Crystal	System	Method	Total calcium spin population [electrons]	Total hafnium spin population [electrons]	Total nitrogen spin population [electrons]	Total oxygen spin population [electrons]
monoclinic hafnium(IV) oxide	nitrogen-calcium pair (NO–CaHf), defect charge +2, S = 1/2, O position (3 × Hf, d_avg = 2.08 Å), ~C1 point symmetry	DD-PBE0 on HSE06 geometries	0.00	0.03	0.62	0.35